Calculated properties

HSE06 run on orthorhombic FeS₂ finished: computed lowest direct bandgap = 2.740 eV
GFN1-xTB (tight binding) run on zinc-blende BP, under uniaxial strain of -1% in the [110] direction finished: computed energy gap = 1.99 eV; vs lab value: unstrained BP (F-43m): band gap 2.1 eV
PET-MAD-S 1.6 (machine-learned potential) run on Zr₂VCN₂ [P3m1] finished: incompressibility = 231 GPa
HSE06@PBE run on ZnSiN2 [R3m] finished: computed energy gap = 2.17 eV
PBEsol run on TaWC2 [P-6m2] finished: unit-cell parameter a = 2.954 Å, c-axis lattice parameter = 11.39 Å, density = 14.99 g/cc, nearest-neighbor distance averaged over all atoms = 2.200 Å
revPBE run on rock-salt CaTe finished: hole conductivity effective mass (directional harmonic mean) = 0.319 mₑ
PET-OMAD-S (machine-learned potential) run on TiMo₂Al [P4/mmm] finished: incompressibility = 155 GPa
r2SCAN run on AlB2-type YB₂ [P6/mmm], under uniaxial strain of -1% in the [112̄0] direction (remark: without LO-TO splitting) finished: top zone-centre optical mode = 635 1/cm